We ran r2SCAN on a Ga atom (bonded to 4 O; to 5 O without the defect; 3.20 Å from the defect) at interstitial H (charge -1; as a hydroxyl; nearest metals In at 2.6 Å, In at 2.6 Å, Ga at 2.7 Å, Ga at 2.8 Å and Ga at 3.0 Å) in amorphous In-Ga-Zn oxide (In:Ga:Zn = 1:2:1) (remark: such values missed their lab check; a learned potential made the glass; metals trap two of the electrons, and in HSE06 such forms are almost never as stable as charge +1; includes a lasting rearrangement of the glass) and found that its NQCC C_Q for Ga-71 is 10.0 MHz and its asymmetry parameter η of the electric field gradient tensor is 0.79.